Task: estimate the r2SCAN result for glassy Si–Y–O–N (30.6 at.% Si, 9.7 at.% Y, 27.5 at.% O and 32.2 at.% N) (remark: a learned potential made the glass).
Answer: static dielectric constant 10.9